Computed values

| compound | case | method | remark | solute-to-nearest-Ti distance for the O solute [Å] | solute-to-nearest-Mo distance for the O solute [Å] | solute-to-nearest-N distance for the O solute [Å] | net Bader charge of the O solute [e] | Voronoi volume of the O solute [Å³] |
|---|---|---|---|---|---|---|---|---|
| oxygen at the coincidence-lattice interface between the (001) faces of Mo and TiN | most stable site, one solute atom per 0.79 nm², matched at 8:9 surface cells, rotated by 45°, TiN strained by -0.7% and -0.7% | DFT (r2SCAN) | an idealized interface, with no sites tried inside the TiN | 1.94 | 2.12 | 2.67 | -1.24 | 13.1 |